DFT results

According to DFT (r2SCAN), tetragonal Zr4CuAl in #97 has a ρλ along the worst axis of 27.7 ×10⁻¹⁶ Ω m².

At the DFT (r2SCAN) level, SrPb2PtO6 in P21/c shows a ρλ along the worst axis of 123 ×10⁻¹⁶ Ω m².

At the DFT (r2SCAN) level, monoclinic LaCuGa11 in #12 shows a ρλ along the worst axis of 14.6 ×10⁻¹⁶ Ω m².

According to DFT (r2SCAN), tetragonal LiPu4Tl5 in #123 has a ρλ along the worst axis of 69.1 ×10⁻¹⁶ Ω m².

According to DFT (r2SCAN), tetragonal Y2Cu4GeSi3 in #115 has a ρλ along the worst axis of 16.5 ×10⁻¹⁶ Ω m².

According to DFT (r2SCAN), tetragonal FeRh2Pt in #123 has a ρλ along the worst axis of 8.87 ×10⁻¹⁶ Ω m² and a current spin polarization of 28 %.

At the DFT (r2SCAN) level, tetragonal CaLaIn2 in #123 shows a ρλ along the worst axis of 22.4 ×10⁻¹⁶ Ω m².

According to DFT (r2SCAN), tetragonal BaCaAu2 in #123 has a ρλ along the worst axis of 14.3 ×10⁻¹⁶ Ω m².

According to DFT (r2SCAN), tetragonal Pd7Ge2Sb in #139 has a ρλ along the worst axis of 15.7 ×10⁻¹⁶ Ω m².

At the DFT (r2SCAN) level, HfIr2 in C2/m shows a ρλ along the worst axis of 19.7 ×10⁻¹⁶ Ω m².

According to DFT (r2SCAN), trigonal WMoBe4 in #164 has a ρλ along the worst axis of 20.5 ×10⁻¹⁶ Ω m².

According to DFT (r2SCAN), tetragonal YZrS in #129 has a ρλ along the worst axis of 36.7 ×10⁻¹⁶ Ω m².

According to DFT (r2SCAN), orthorhombic TbPdSn in #62 has a ρλ along the worst axis of 26.2 ×10⁻¹⁶ Ω m².

At the DFT (r2SCAN) level, HfMoAl in Amm2 shows a ρλ along the worst axis of 21.5 ×10⁻¹⁶ Ω m².

At the DFT (r2SCAN) level, trigonal Hf4CAs2N in #164 shows a ρλ along the worst axis of 32.5 ×10⁻¹⁶ Ω m².

According to DFT (r2SCAN), tetragonal Sc2Pt2Bi in #127 has a ρλ along the worst axis of 25.0 ×10⁻¹⁶ Ω m².